[MACE-MPA-0 (machine-learned potential)] monoclinic calcium iridium indium oxide (Ca2IrInO6) (C2/m, #12) (remark: without LO-TO splitting): top optical phonon = 648 cm-1
[MACE-MPA-0 (machine-learned potential)] monoclinic cobalt aluminum germanide (CoAl2Ge2) (C2/m, #12) (remark: without LO-TO splitting): top optical phonon = 308 cm-1
[GGA-PBEsol] tetragonal Ag-Cu-Au compound Ag2CuAu2 (I4mm, #107) (remark: without LO-TO splitting): top optical phonon = 200 cm-1
[PET-OMat-S (machine-learned potential)] tetragonal Mo2TiSiN2 (P4mm, #99) (remark: without LO-TO splitting): top optical phonon = 575 cm-1